Calculated properties

DyAgCu4 in F-43m, cubic was studied in LDA+U (remark: doubtful: the run may have ended in a false, metastable or unconverged electronic or spin state), where its density of states within about 0.2 eV of the Fermi energy equals 1.150 states/eV per atom, its spin polarisation in the vicinity of the Fermi level equals -47.15 % and its largest atomic spin magnetic moment equals 4.421 μB.
Within MS-PBEl, PtMo2Se2Te4 in P-6m2, hexagonal (+2% equibiaxial strain in (0001)) is found to have a density of states within about 0.2 eV of the Fermi energy of 0.353 states/eV per atom.